Computed values

## CuLa2RbSe4 (Cmcm)
r2SCAN meta-GGA results
volume: 29.6 Å³/atom

## ZnLa2SiO6 (R-3), temperature: 300, grain: 20
Boltzmann equation in PET-MAD, on a structure that the potential relaxed and DFT didn't results
share of the lattice thermal conductivity that is tunnelling between modes at 300 K by the Boltzmann equation in a learned potential: 18 %
share of the heat-carrying phonons' scattering that is by four-phonon collisions at 300 K by the Boltzmann equation in a learned potential: 12 %
free path beyond which half of the heat is carried at 300 K by the Boltzmann equation in a learned potential: 2.2 nm
mean lattice thermal conductivity in grains of 20 nm at 300 K by the Boltzmann equation in a learned potential: 2.33 W/(m K)

## Ta3AgS6 (P-62m)
r2SCAN+rVV10 results
magnetic moment: 0.00 μB/atom

## ordered Ga0.2Al0.8 (Cmcm)
DFT (PBEsol) results
magnetic moment: 0.00 μB/atom